## monoclinic ZrO₂ in No. 14, La_Zr–Sc_Zr, charge -1, spin 1/2, about C1 symmetry, nucleus: Sc with 7 O at 2.03 to 2.66 Å, part of the defect, 2.04 Å from the atom with the most spin
HSE06 hybrid DFT results
remark: transition-metal guests' couplings missed their lab check; this charge is never the stable one
principal ⁴⁵Sc hyperfine value (smallest in size): -10.2 MHz
principal ⁴⁵Sc hyperfine value (middle in size): -12.7 MHz
principal ⁴⁵Sc hyperfine value (largest in size): -13.0 MHz
core-polarization part of the isotropic ⁴⁵Sc hyperfine coupling: 1.47 MHz